Crystal, Space group, Case, Theory, Remark, Result
amorphous InGaZnO_x (In/Ga/Zn molar ratio 3/1/2), -, "O atom (bonded to 2 In and 1 Ga at 1.83 to 2.15 Å), defect-free, quenched sample 4", DFT (r2SCAN), such values missed their lab check; a learned potential made the glass, oxygen-17 quadrupolar coupling C_Q 5.51 MHz; asymmetry ηQ of the quadrupole coupling tensor 0.41
P at the Mo(110)/β-Si3N4(0001) coincidence interface, -, "one solute atom per 1.05 nm², matched at 15:2 surface cells, rotated by 19.5°, Si3N4 strained by 3.6% and 1.5%", DFT (r2SCAN), "not checked against measurements; an idealized interface, with no sites tried inside the Si3N4; the fracture surfaces are metastable", "solute free-surface segregation energy, Mo fracture surface vs bulk Mo substitutional site (negative if favourable) -2.57 eV"
an extra Ru atom in amorphous GeSe2, -, mean over cells' lowest sites, DFT (r2SCAN), not checked against measurements; a learned potential made the glass; the guest binds to a flaw of the glass in some cells; charge or spin leaves the guest in some cells; inside a band, (3+/2+) CTL above the VBM -0.74 eV
baddeleyite-type HfO2, -, "pair made of fluorine at the oxygen position and a vacancy on the oxygen sublattice, on the O site with 4 Hf neighbours at a mean 2.20 Å and the O site with 3 Hf neighbours at a mean 2.08 Å, net spin 0 μB at charge +1 and 1 μB at charge 0", HISS + one-dimensional multiphonon theory with HSE06 coupling, "near or past the s-wave limit, so it only shows fast capture; such values missed their lab check badly, and real capture can be far faster", "electron trapping cross-section at room temperature, direct multiphonon mechanism, trap charge +1 before capture 2.1e-13 cm²"
gaseous SeMe2, -, name: dimethylselenium, r2SCAN-D4//ωB97X-D3(BJ), this method's mean absolute error is over its lab check's limit, vertical IP 8.19 eV
adsorbed CH2C on Co/Si-terminated CoSi2(110), -, -, rev-vdW-DF2, -, net Bader charge of the adsorbate -1.50 e; work function shift on adsorption at 1 adsorbate per 1.21 nm² -0.24 eV; upper end of the adsorbate's harmonic vibrational spectrum 3087 cm⁻¹
"HfO2:Ba (Pca2₁, 3.12% cation-site substitution, 1.56% of O sites vacant for charge balance)", -, "(001) film at -2% biaxial strain, one quasi-random Hf31BaO63 cell, uniform polarization reversal with the polar and spacer layers swapping roles", r2SCAN+rVV10, this method missed its lab check; real films switch at far lower fields, "intrinsic coercive field from the maximum slope of the switching path, forward 17.9 MV/cm; intrinsic coercive field for backward switching, from the steepest slope of the energy path 15.3 MV/cm"
2-atom cluster of antimony on an α-cristobalite SiO2(101) slab terminated with 4.9 single silanols nm⁻², -, unreacted with the surface, HSE06+D3(BJ)//r2SCAN+rVV10, the same calculation in r2SCAN+rVV10 missed its lab check, energy of the heaped or upright form less the flat-lying form 0.11 eV
"perovskite SrTiO3:Sc,Nb (1 Sc_Ti + 1 Nb_Ti per 8 f.u.)", -, "lowest arrangement found, stress-free, space group P1, pseudocubic axes a ≤ b ≤ c, single domain at 0 K and fixed strain", DFT (PBEsol), "the same calculation in r2SCAN+rVV10 missed its lab check; a very soft mode makes the permittivity uncertain along one axis; functionals disagree over twofold along one direction; functionals give different space groups; the cell is polar, so this may be a frozen ferroelectric's response; omits the quantum motion that keeps real SrTiO3 non-polar", minimum principal static relative permittivity 70.6; intermediate principal static dielectric constant 172; ε_static (largest eigenvalue) 243
dissociation of aqueous [Mn(NH2OH)(H2O)5]²⁺ into [Mn(NH2OH)(OH)(H2O)4]⁺ and H⁺, -, "ligand, in any protonation state: hydroxylamine", ωB97M-V/C-PCM//B3LYP-D4 with no outer waters and a literature proton hydration energy, the same calculation in ωB97M-V/SMD missed its lab check, −log Ka at 25 °C 4.1
zincblende AsGa, F-43m, "oxygen at the arsenic position, charge +1, no free-carrier scattering", r2SCAN + T-matrix and Boltzmann transport, this method missed its lab check on dopants that give free carriers; the defect's scattering is probably a little low, critical defect concentration for a 10% drop in κL at room temperature 6.8e+18 per cm³; critical defect concentration for a 50% drop in κL at room temperature 1e+20 per cm³
a (100) superlattice of rutile TiO2 and SiO2, -, "2 and 2 cation planes in turn, stress-free, space group Pmn21, the ideal rutile cell's axes", DFT (PBEsol), not checked against measurements; undoped rutile TiO2 comes out much too soft, mean polar displacement Δ_Ti along a 0.000 angstrom; average b-axis polar displacement of titanium atoms 0.039 angstrom; polar displacement parallel to c averaged over titanium sites 0.000 angstrom; P_ion (formal charges) 6.5 μC/cm²
amorphous AlOF, -, "reaction Al* + F* + CH4(g) → Al(CH3)* + HF(g) at a top Al atom (originally bonded to 4 F and 2 O), in a rebuilt form of the surface, 1.39 nm² cell", RPBE//r2SCAN+rVV10, not checked against measurements; one site of one small amorphous model, reaction energy for uptake of the ligand 2.29 eV
additional B atom in a-Ta2N, -, "in one cell, at the most stable site, with nearby atoms Ta 2.24, Ta 2.25, Ta 2.27, Ta 2.42, Ta 2.43, Ta 2.51, Ta 2.78 Å away", DFT (r2SCAN), a learned potential made the glass, boron vibrational wavenumber in the fixed host (lowest of three modes) 348 cm⁻¹; second-highest of the three vibrational frequencies of B in the frozen host 599 cm⁻¹; boron vibrational wavenumber in the fixed host (highest of three modes) 659 cm⁻¹
"atomic Cl adsorbed on bare tetragonal W2N(001), of the β-Mo2N type", -, coverage 0.68 per nm², rev-vdW-DF2, "the same calculation in r2SCAN+rVV10 missed its lab check; the surface is metastable, as it has a lower form", "energy of adsorption, negative when adsorption is favorable -4.35 eV; Ead referenced to 0.5 Cl2 -2.93 eV"
Mo(110) (clean surface), -, "reaction C7H5O* + H2 → benzaldehyde + H* at a full inhibitor layer of benzaldehyde (bound by benzaldehyde → C7H5O* + ½ H2; 2.0 per nm²), 1.54 nm² cell", optB88-vdW//r2SCAN+rVV10, r2SCAN+rVV10 missed its lab check on layers' densities and losses, energy of the adsorbed products relative to the separated reactants -0.88 eV; reaction energy from the separated reactants to the separated products 2.51 eV; energy cost of desorbing the volatile by-product 3.39 eV